r2SCAN predicts that AsSe3Y4 (space group P4/mmm) has a mass density of 5.75 g cm⁻³, an E_compound − E_competing phases of 13 meV per atom, a cohesive energy Ec of 5.36 eV atom⁻¹ and a density of states at the Fermi energy of 0.43 per eV per atom. an index that was given by hand predicts that Ca2Nb2O7 (space group P21) (gap: HSE06, wavelength: 193, period: 100, width: 30, height: 150) (remark: with an index that was given by hand) has an extinction ratio of the wire-grid polariser at a wavelength of 193 nm of 50.6 dB, a wire grid polarizer transmission (193 nm) of 27 %, a thin-film refractive index (n) at λ = 193 nm of 2.25 and an imaginary refractive index k of the film at 193 nm of 1.16. r2SCAN+U predicts that CuOTl (space group I4/m) has a cell volume per atom of 20.1 A^3/atom. HSE06 gives CI6La3 (space group P-1) a calculated direct band gap of 0.96 eV. r2SCAN gives LaO10Tc2Y (space group P-4m2) a calculated direct band gap of 1.83 eV. r2SCAN predicts that the (1 0 0) surface of Ca9Hg11O20 (space group P-1) has a surface energy σ of 0.71 J/m². AMSET (on r2SCAN's bands) gives Cd2MgS3 (space group Cmc2_1) an electron drift mobility in the photodiode of 148.6 cm²/Vs and a photodiode hole mobility μh of 7.8 cm²/Vs. PBEsol gives Sc2PbN (space group P63/mmc) an enthalpy of formation of -1.31 eV atom⁻¹.